DFT results

Crystal	Case	Theory	Mean Bader charge of Al [e]	Mean Bader charge of B [e]	Mean Bader charge of Sc [e]	Mean Bader charge of N [e]
B-doped layered hexagonal Al$_{0.75}$Sc$_{0.25}$N (8.33% of cation sites, layers held flat)	in-plane lattice fixed to that of wurtzite (0001) at 0% biaxial strain, one Al$_{32}$Sc$_{12}$B$_{4}$N$_{48}$ special quasirandom structure	r2SCAN+rVV10	2.51	2.27	1.86	-2.33